| Crystal | System | Theory | Remark | Result |
|---|---|---|---|---|
| amorphous indium-gallium oxide (2:1 In:Ga) | In atom (bonded to 5 O; 3.74 Å from the defect) at an O vacancy (charge +2; the missing O was bonded to 4 In; nearest metals In at 2.2 Å, In at 2.3 Å, In at 2.3 Å, In at 2.5 Å and In at 3.6 Å) | HSE06 on r2SCAN geometries | such values missed their lab check, which had only other elements; a learned potential made the glass | quadrupole coupling C_Q of ¹¹⁵In 135 MHz |
| gaseous Ni(OH)(hfac) | name: (hexafluoroacetylacetonato)(hydroxo)nickel | r2SCAN-D4//ωB97X-D3(BJ) | the singlet is spin-contaminated, so the true gap is probably about twice this | electronic energy of the singlet relative to the triplet 0.34 eV |